Computed values

- enargite-type Cu₃SbS₄, point defect As_{Sb}, 1 in 4: DFT-HSE06 (remark: doubtful: it includes the strain energy of another functional's geometry) substitution energy E_sub 0.2 eV
- trigonal Al₂CuNi₃Ti₂ (No. 156), point defect Co_{Ni} (next to 3 Al, 1 Cu, 3 Ni and 4 Ti), 1 in 12: r2SCAN+rVV10 substitution energy E_sub 0.5 eV
- rhombohedral Pb₄SSeTe₂ (No. 166), point defect P_{Se}, 1 in 4: DFT-r2SCAN substitution energy E_sub 1.9 eV
- lithium niobite (NbLiO₂), point defect Ga_{Nb}, 1 in 8: DFT-r2SCAN substitution energy E_sub 5.1 eV
- monoclinic Si₅GeSn₄ (No. 5), point defect Pb_{Si} (site 5 of 5), 1 in 15: r2SCAN+SOC (remark: doubtful: it includes the strain energy of another functional's geometry) substitution energy E_sub 0.4 eV
- trigonal Zn₅Mg₃S₅Te₃ (No. 156), point defect As_{S} (site 5 of 5), 1 in 15: DFT-HSE06 (remark: doubtful: it includes the strain energy of another functional's geometry) substitution energy E_sub 2.2 eV
- Mg2GaSbN4 (Pmn21), Pb substituting for Ga, 1 in 4: PET-OMat-S (machine-learned potential) substitution energy E_sub 3.1 eV
- hexagonal AuAgCs₂Te₂ (No. 187), point defect K_{Cs}, 1 in 8: MACE-MPA-0 (machine-learned potential) substitution energy E_sub 0.1 eV
- Nb3CN2 (P-6m2), O substituting for N (site 2 of 3), 1 in 16: DFT-r2SCAN substitution energy E_sub -2.0 eV
- monoclinic Sn₂Zn₂PSb₃ (No. 5), point defect In_{Zn}, 1 in 8: DFT-HSE06 (remark: doubtful: it includes the strain energy of another functional's geometry) substitution energy E_sub 0.7 eV
- tetragonal Ga₂ZnCuLa (No. 119), point defect Li_{Cu}, 1 in 5: DFT-HSE06 substitution energy E_sub 0.0 eV
- Ti5RuAlC3 (R3m), Si substituting for C (site 3 of 3), 1 in 12: optPBE-vdW (remark: doubtful: it includes the strain energy of another functional's geometry) substitution energy E_sub 3.6 eV
- Mn4CrSe8 (R-3m), Cd substituting for Mn (site 1 of 2), 1 in 8: MACE-MPA-0 (machine-learned potential) substitution energy E_sub 0.3 eV
- hexagonal AlTiLa₃S₇ (No. 173), point defect Br_{S} (site 3 of 3), 1 in 14: DFT-PBEsol substitution energy E_sub 0.5 eV
- trigonal PtZrHfSe₆ (No. 156), point defect Sb_{Se} (site 6 of 6), 1 in 24: PET-MAD-S 1.6 (machine-learned potential) (remark: doubtful: it includes the strain energy of another functional's geometry) substitution energy E_sub 0.5 eV
- orthorhombic SnGeSi₁₀ (No. 25), point defect As_{Si} (site 7 of 10), 1 in 20: DFT-PBEsol substitution energy E_sub 0.4 eV
- rhombohedral Al₄C₃ (No. 166), point defect Br_{C} (5-fold site), 1 in 27: PET-OMAD-S (machine-learned potential) substitution energy E_sub 2.2 eV
- monoclinic GaIn₆Te₄Se₃ (No. 8), point defect Cl_{Se} (site 3 of 3), 1 in 9: DFT-r2SCAN (remark: doubtful: it includes the strain energy of another functional's geometry) substitution energy E_sub -0.3 eV
- A15 V₃Sb, point defect Pb_{Sb}, 1 in 8: r2SCAN+SOC (remark: doubtful: it includes the strain energy of another functional's geometry) substitution energy E_sub 1.7 eV
- SrAuAg2 (R3m), Mg substituting for Ag (10-fold site), 1 in 16: r2SCAN-L (remark: doubtful: it includes the strain energy of another functional's geometry) substitution energy E_sub 0.0 eV
- monoclinic Zn₂MgRb₂Se₄ (No. 12), point defect Ca_{Mg}, 1 in 4: DFT-HSE06 substitution energy E_sub -1.6 eV
- monoclinic AgGeTaO₅ (No. 15), point defect Na_{Ag}, 1 in 4: SevenNet-0 (machine-learned potential) substitution energy E_sub -3.3 eV
- HfTi2GeO8 (Pmm2), F substituting for O (site 6 of 8), 1 in 32: r2SCAN+D3(BJ) substitution energy E_sub -0.3 eV
- trigonal CuZr₆Te₂ (No. 157), point defect Cl_{Te}, 1 in 12: PET-OMat-S (machine-learned potential) substitution energy E_sub 1.3 eV